Simulation summary

When wurtzite Al0.67Sc0.33N with Zn on 2.08% of the cation sites and Si on 2.08% of the cation sites (stress-free, one quasi-random Al30Sc16SiZnN48 cell) is calculated with r2SCAN+rVV10, the longitudinal sound speed along c at open circuit is 8.77 km/s.
When wurtzite AlN with B on 4.17% of the cation sites ((0001) film at 0% biaxial strain, one quasi-random Al46B2N48 cell) is calculated with r2SCAN+rVV10 (remark: not checked against measurements), the longitudinal sound speed along c at open circuit is 11.27 km/s.
When (Li, B)-codoped w-ZnO with Li on 16.7% and B on 16.7% of cation sites (fully relaxed Zn32Li8B8O48 supercell, one special quasi-random structure) is calculated with PBEsol (remark: not checked against measurements), the longitudinal sound speed along c at open circuit is 5.80 km/s.
When (Na, In)-codoped w-ZnO with Na on 4.17% and In on 4.17% of cation sites (fully relaxed Zn44Na2In2O48 supercell, one special quasi-random structure) is calculated with r2SCAN+rVV10 (remark: not checked against measurements), the longitudinal sound speed along c at open circuit is 6.26 km/s.
When wurtzite AlN with Gd on 16.7% of the cation sites (stress-free, one quasi-random Al40Gd8N48 cell) is calculated with r2SCAN+rVV10, the longitudinal sound speed along c at open circuit is 8.50 km/s.
When wurtzite-type Al0.75Sc0.25N doped with beryllium on 4.17% of the cation sites and oxygen on 4.17% of the anion sites (fully relaxed Al34Sc12Be2N46O2 supercell, one special quasi-random structure) is calculated with r2SCAN+rVV10, the longitudinal sound speed along c at open circuit is 9.34 km/s.
We ran LDA on (Li, V)-codoped w-AlN with Li on 4.17% and V on 4.17% of cation sites (fully relaxed Al44Li2V2N48 supercell, one special quasi-random structure) and found that its longitudinal sound speed along c at open circuit is 10.35 km/s.
We ran r2SCAN+rVV10 on (Ca, Zr)-codoped w-AlN with Ca on 8.33% and Zr on 8.33% of cation sites ((0001) thin film under -3% biaxial strain, one quasirandom Al40Ca4Zr4N48 supercell) (remark: not checked against measurements) and found that its longitudinal sound speed along c at open circuit is 10.12 km/s.
When (Sr, Ti)-codoped w-GaN with Sr on 12.5% and Ti on 12.5% of cation sites (fully relaxed Ga36Sr6Ti6N48 supercell, one special quasi-random structure) is calculated with PBEsol (remark: not checked against measurements), the longitudinal sound speed along c at open circuit is 6.93 km/s.
When wurtzite AlN with 8.33% Sc on the cation sublattice ((0001) thin film under +1% biaxial strain, one quasirandom Al44Sc4N48 supercell) is calculated with PBEsol (remark: not checked against measurements), the longitudinal sound speed along c at open circuit is 9.91 km/s.
When wurtzite AlN with Zn on 12.5% of the cation sites and Ge on 12.5% of the cation sites (stress-free, one quasi-random Al36Zn6Ge6N48 cell) is calculated with r2SCAN+rVV10, the longitudinal sound speed along c at open circuit is 9.91 km/s.
We ran HSE06 on wurtzite Al0.75Sc0.25N with 12.5% Zn on the cation sublattice compensated by V_N on 4.17% of N sites (fully relaxed Al30Sc12Zn6N46 supercell, one special quasi-random structure) and found that its longitudinal sound speed along c at open circuit is 8.30 km/s.
When wurtzite GaN with 4.17% Er on the cation sublattice (fully relaxed Ga46Er2N48 supercell, one special quasi-random structure) is calculated with r2SCAN+rVV10 (remark: not checked against measurements), the longitudinal sound speed along c at open circuit is 7.74 km/s.
We ran r2SCAN+rVV10 on wurtzite AlN with 33.3% Lu on the cation sublattice ((0001) thin film under +3% biaxial strain, one quasirandom Al32Lu16N48 supercell) (remark: not checked against measurements) and found that its longitudinal sound speed along c at open circuit is 6.46 km/s.
We ran PBEsol on Ti-doped wurtzite Zn0.67Mg0.33O with Ti on 2.08% of cation sites and charge-compensating vacancies on 2.08% of cation sites (fully relaxed Zn30Mg16TiO48 supercell, one special quasi-random structure) (remark: not checked against measurements) and found that its longitudinal sound speed along c at open circuit is 6.34 km/s.
When wurtzite Al0.67Sc0.33N with 16.7% B on the cation sublattice (fully relaxed Al24Sc16B8N48 supercell, one special quasi-random structure) is calculated with HSE06, the longitudinal sound speed along c at open circuit is 8.56 km/s.
We ran PBEsol on wurtzite GaN with 33.3% Lu on the cation sublattice ((0001) thin film under -3% biaxial strain, one quasirandom Ga32Lu16N48 supercell) (remark: not checked against measurements) and found that its longitudinal sound speed along c at open circuit is 5.92 km/s.
When wurtzite AlN with Ca on 16.7% of the cation sites and Ti on 16.7% of the cation sites (stress-free, one quasi-random Al32Ca8Ti8N48 cell) is calculated with LDA, the longitudinal sound speed along c at open circuit is 8.68 km/s.
We ran LDA on wurtzite ZnO with 33.3% Sr on the cation sublattice (fully relaxed Zn32Sr16O48 supercell, one special quasi-random structure) (remark: not checked against measurements; linear only in small strains) and found that its longitudinal sound speed along c at open circuit is 4.96 km/s.
When (Li, Ta)-codoped w-AlN with Li on 8.33% and Ta on 8.33% of cation sites (fully relaxed Al40Li4Ta4N48 supercell, one special quasi-random structure) is calculated with r2SCAN+rVV10, the longitudinal sound speed along c at open circuit is 8.39 km/s.
We ran r2SCAN+rVV10 on (Mg, Hf)-codoped w-AlN with Mg on 12.5% and Hf on 12.5% of cation sites (fully relaxed Al36Mg6Hf6N48 supercell, one special quasi-random structure) and found that its longitudinal sound speed along c at open circuit is 8.25 km/s.
When wurtzite GaN with 33.3% Sc on the cation sublattice ((0001) thin film under -3% biaxial strain, one quasirandom Ga32Sc16N48 supercell) is calculated with r2SCAN+rVV10 (remark: not checked against measurements), the longitudinal sound speed along c at open circuit is 7.75 km/s.
When (Ca, Ti)-codoped w-GaN with Ca on 8.33% and Ti on 8.33% of cation sites (fully relaxed Ga40Ca4Ti4N48 supercell, one special quasi-random structure) is calculated with r2SCAN+rVV10 (remark: not checked against measurements), the longitudinal sound speed along c at open circuit is 7.55 km/s.
We ran r2SCAN on (Ga, Lu)-codoped w-AlN with Ga on 4.17% and Lu on 4.17% of cation sites (fully relaxed Al44Ga2Lu2N48 supercell, one special quasi-random structure) and found that its longitudinal sound speed along c at open circuit is 10.07 km/s.